Simulation summary

r2SCAN+rVV10 run on Sr2BaNa3Sb3 in Amm2, #38, 600 K finished: median free path (heat carriers) = 13 nm, median speed (heat carriers) = 2.0 km/s, median lifetime (heat carriers) = 6.4 ps
DFT (r2SCAN) run on HfMgN2 in I4_1/amd, #141, 600 K finished: median free path (heat carriers) = 73 nm, median speed (heat carriers) = 4.1 km/s, median lifetime (heat carriers) = 15 ps
DFT (r2SCAN) run on CaFe2O4-type Al2MgO4, 600 K finished: median free path (heat carriers) = 3.0 nm, median speed (heat carriers) = 4.6 km/s, median lifetime (heat carriers) = 0.67 ps
r2SCAN+U run on In2FeTeO8 in Cmmm, #65, 600 K finished: median free path (heat carriers) = 10 nm, median speed (heat carriers) = 3.5 km/s, median lifetime (heat carriers) = 2.7 ps
DFT (r2SCAN) run on InMnLa3S7 in P6_3, #173, 300 K finished: median free path (heat carriers) = 43 nm, median speed (heat carriers) = 2.2 km/s, median lifetime (heat carriers) = 14 ps
DFT (r2SCAN) run on DyAl3B4O12 in R32, #155, 600 K finished: median free path (heat carriers) = 8.6 nm, median speed (heat carriers) = 3.2 km/s, median lifetime (heat carriers) = 2.2 ps
DFT (r2SCAN) run on LuYO4 in Cm, #8, 300 K finished: median free path (heat carriers) = 56 nm, median speed (heat carriers) = 3.1 km/s, median lifetime (heat carriers) = 17 ps
r2SCAN+U run on FeYBa2O6 in Fm-3m, #225, 300 K finished: median free path (heat carriers) = 36 nm, median speed (heat carriers) = 2.9 km/s, median lifetime (heat carriers) = 11 ps
r2SCAN+rVV10 run on Au2BaSiSe3S in P1, #1, 600 K finished: median free path (heat carriers) = 4.6 nm, median speed (heat carriers) = 1.2 km/s, median lifetime (heat carriers) = 4.1 ps
DFT (r2SCAN) run on xenotime-type HoAsO4, 300 K finished: median free path (heat carriers) = 52 nm, median speed (heat carriers) = 3.1 km/s, median lifetime (heat carriers) = 16 ps
DFT (r2SCAN) run on MoY2O6 in I4_1/acd, #142, 300 K finished: median free path (heat carriers) = 1.9 nm, median speed (heat carriers) = 2.6 km/s, median lifetime (heat carriers) = 0.82 ps
r2SCAN+U run on K2NiF4-type MnSr2O4, 600 K finished: median free path (heat carriers) = 19 nm, median speed (heat carriers) = 3.6 km/s, median lifetime (heat carriers) = 4.4 ps